Hf₂Ni₂InBi (space group #122) was studied in r2SCAN meta-GGA, where its electron effective mass equals 0.56 mₑ.
Ba2La2CoW2O12 (space group R-3m) was studied in r²SCAN+U, where its electron effective mass equals 2.10 mₑ.
Mg2ZnO3 (space group Cc) was studied in r2SCAN meta-GGA, where its electron effective mass equals 0.34 mₑ.
Within r²SCAN+U+rVV10, RbMgVBr₆ (space group #5) is found to have an electron effective mass of 8.00 mₑ.
pyrite-type MgO₂ was studied in r2SCAN meta-GGA, where its electron effective mass equals 2.80 mₑ.
Within r²SCAN+rVV10, BiCdO₂Br (space group #11) is found to have an electron effective mass of 0.54 mₑ.
Li2Ga2Te3Se (space group C2) was studied in r²SCAN+rVV10, where its electron effective mass equals 0.56 mₑ.
C14H12BrNO4 (space group C2) was studied in r²SCAN+rVV10, where its electron effective mass equals 13.00 mₑ.